Simulation summary

hydroxylated monoclinic HfO2 (-111) facet with 2.3 terminal OH and 2.3 μ-OH groups per nm², surface Hf atom (bonded to 6 O, and to O of the adsorbate; 1.6 Å below the adsorbate-free surface's top heavy atom) beside the adsorbed product of the step Ru(chd)(CO)3 → Ru(chd)(CO)2* + CO (chd = 1,3-cyclohexadiene), coverage 0.76 per nm² by r2SCAN on r2SCAN+rVV10 geometries (remark: the product may have lower forms) → Bader charge on Hf in the ground state 2.68 e, Q_Bader of Hf (final state, incl. core-hole charge) 2.81 e
α-quartz SiO2(0001) with 9.7 geminal silanols per nm², Hf atom (in Cl3Hf; bonded to 3 Cl, and to 2 O of the surface) of the adsorbed product of the step O-H* + HfCl4 → O-HfCl3* + HCl, coverage 0.70 per nm² by r2SCAN on r2SCAN+rVV10 geometries (remark: the product may have lower forms) → Bader charge on Hf in the ground state 2.47 e, Q_Bader of Hf (final state, incl. core-hole charge) 2.53 e, screening electrons gained by the adsorbate with the core hole (Bader count, which overstates charge transfer) 0.30
monoclinic HfO2(010) sandwiched between TiN(001) electrodes with an excess of 3.7 O atoms/nm², Hf atom (bonded to 5 O at 1.94 to 2.27 Å and 1 F at 2.20 Å; bonded to the added F; 3.0 Å into the monoclinic HfO2(010) from the electrode's outer plane) at F on O's site (2.0 Å into the monoclinic HfO2(010) from the electrode's outer plane) in a stack by r²SCAN (remark: one small model of the interface) → Bader charge on Hf in the ground state 2.72 e, number of electrons gained by the core-ionized atom in bands within ~1 eV of E_F 0.43
HfZrO4 (Pc), F on O's site, polar orthorhombic phase, Hf and Zr in alternate (001) planes, charge -1, on the O site with 2 Zr at 2.03 to 2.16 Å and 1 Hf at 2.13 Å by r²SCAN → q_Bader(Hf) for one atom 3.3 Å from the defect center 2.64 e, q_Bader(O) for one atom 3.3 Å from the defect center -1.35 e, q_Bader(Hf) for one atom 4.8 Å from the defect center 2.38 e, q_Bader(Zr) for one atom 4.9 Å from the defect center 2.66 e, q_Bader(Hf) for one atom 5.2 Å from the defect center 2.63 e, q_Bader(Zr) for one atom 5.3 Å from the defect center 2.57 e
amorphous Si3N4 surface with 4.3 NH2 and 4.3 NH groups per nm², Hf atom (bonded to 4 I, and to 2 N of the surface) of intact adsorbed HfI4, coverage 0.86 per nm² by r2SCAN on r2SCAN+rVV10 geometries (remark: one small patch, and a learned potential made the glass; the surface is metastable, as it has a lower form; at best metastable, as a reacted form is lower; less sure, as electrons probably drifted into a level that the hole pulls down) → Q_Bader of Hf (final state, incl. core-hole charge) 1.92 e, screening electrons gained by the adsorbate with the core hole (Bader count, which overstates charge transfer) 0.32
junction of amorphous HfO2 and amorphous SiO2 between TiN(001) slabs with its oxygen content raised by 1.7 atoms per square nanometer, Hf atom (bonded to 7 O at 2.04 to 2.42 Å; 3.6 Å into the amorphous HfO2 from the electrode's outer plane) in a stack by r²SCAN (remark: one small model of the interface) → Bader charge on Hf in the ground state 2.70 e
monoclinic-phase HfO2(010) capacitor with Mo(110) electrodes and 5.6 excess O atoms per nm², Hf atom (bonded to 7 O at 2.03 to 2.25 Å; 5.3 Å into the monoclinic HfO2(010) from the electrode's outer plane) in a stack by r²SCAN (remark: one small model of the interface) → Bader charge on Hf in the ground state 2.72 e